DFT results

PBEsol ΔSCF on r2SCAN+rVV10 geometries gives a C atom (in C6H16HfN2; bonded to 2 H, N and C; one of 2 alike) of the adsorbed product of the step O-Hf(NEtMe)3* + H → O-Hf(NEtMe)2* + HNEtMe (earlier: Hf(NEtMe)4 binds at O-H and loses NEtMe as HNEtMe) on α-cristobalite SiO2(101) slab with single (Q3) silanols at a coverage of 4.9 nm⁻² (θ = 0.61 nm⁻²) (remark: not checked against measurements; the product may have lower forms) a core-level C 1s binding-energy shift (relative to C bonded to 2 H, N and C in gaseous Hf(NEtMe)4) of 0.04 eV.